First-principles data

crystal & space group & system & method & remark & result \\
\hline
a-InGaZnO4 with OH coverage of 6.9 nm⁻² & - & Ru atom (in a molecule with no bond to the surface; bonded to 10 C) of intact adsorbed RuCp2, coverage 0.86 per nm² & r2SCAN ΔSCF on r2SCAN+rVV10 geometries & its lab check passed, but had no case like this; one small patch, and a learned potential made the glass; the surface is metastable, as it has a lower form; its calibration, in a metal, may not carry over; less sure for a transition metal in a compound & binding energy E_b of the ruthenium 3d5/2 level with respect to the vacuum level of the surface without adsorbates (calibrated to one measured line) 285.36 eV \\
SiO2/Si(110) & - & Si atom (bonded to 3 Si at 2.33 to 2.38 Å; 2.1 Å from the defect's centre; 3.0 Å into the Si from the interface) at a Si vacancy (charge -2; 2.9 Å into the Si from the interface) in a stack & r2SCAN ΔSCF on HSE06 geometries & atoms' shifts narrowly missed their lab check; one small model of the interface; the frozen core made Si's shifts 12% too large in test molecules & Si 2p CLS vs. the same atom with the defect absent -1.31 eV \\
Ti(CH3)Cl3(a) → Ti(CH2)Cl3(a) + H(a) on Al-terminated Al3Ti(110) predosed to a coverage of 10.0 Cl atoms/nm² & - & 1.4 nm² cell & r2SCAN+rVV10//rev-vdW-DF2 & the same calculation in rev-vdW-DF2 missed its lab check on clean surfaces' barriers; the surface itself rearranges; an adsorbed state may be short-lived; the layer has a lower arrangement that the search missed; the layer rearranges into a higher form than its reference, and a lower one may exist; may include a further rebuilding of the surface; a lower path may have been missed & forward activation barrier from the adsorbed reactant 2.35 eV \\
near-interfacial V_O defect with one N atom added, a-ZrO2 on a-Al2O3 & - & 0.1 Å into the amorphous Al2O3 from interface 1 & HISS & one site in one model; a metastable level in HSE06; the defect moves or rebonds away from this site; includes a wider rearrangement of the stack; its depth differs with its charge; the same calculation in HSE06 missed its lab check & (+3/+2) charge transition level above the a-ZrO2 VBM 2.32 eV; (+2/+1) charge transition level above the a-ZrO2 VBM 2.08 eV \\
amorphous In-Ga-Zn oxide (In:Ga:Zn = 3:1:2) & - & O atom (neighbours Zn at 1.97 Å (which has 4 O), In at 2.09 Å (6 O), In at 2.22 Å (4 O), In at 2.33 Å (6 O); 3.73 Å from the defect) at an O vacancy holding one H (charge -1; as H on metal; the missing O was bonded to 3 In and 1 Ga; nearest metals In at 2.0 Å, Ga at 2.1 Å, In at 2.2 Å, In at 2.2 Å and Zn at 3.3 Å) & HSE06 ΔSCF on r2SCAN geometries & not checked against measurements; a learned potential made the glass; it may ionize in a larger cell; metals trap two of the electrons, and in HSE06 such forms are almost never as stable as charge +1; without the cell's charged background, about 0.2 eV higher per unit of positive charge & O 1s XPS binding energy shift vs. the mean over O atoms in the defect-free film -0.62 eV \\
H/Ru(0001) (1 ML, fcc hollow) & - & surface Ru atom (bonded to 3 H and 9 Ru, and to Si of the adsorbate; 0.1 Å above the adsorbate-free surface's top heavy atom) beside intact adsorbed SiH2(NEt2)2, coverage 0.63 per nm² & RPBE ΔSCF on r2SCAN+rVV10 geometries & its lab check passed, but had no case like this; at best metastable, as a reacted form is lower & Ru 3d5/2 binding energy (referenced to the Fermi level, calibrated to one measured line) 279.78 eV; Ru 3d5/2 CLS relative to the substrate component -0.22 eV \\
ordered Mg0.5Zn0.5O & Pmc21, orthorhombic & La-on-Mg substitution, an ordered alloy & r2SCAN with HSE06 band edges & a further charge may be stable; this method missed its lab check & most positive stable charge state 1 e; lowest stable charge state 0.00 e \\
reaction AlH(N(CH3)3)* → Al(N(CH3)3)* + H* on Al-terminated D023-ZrAl3(110) & - & - & r2SCAN+rVV10//rev-vdW-DF2 & this method puts whole depositions too far uphill & reaction energy E_rxn, non-interacting separate adsorbates -0.02 eV \\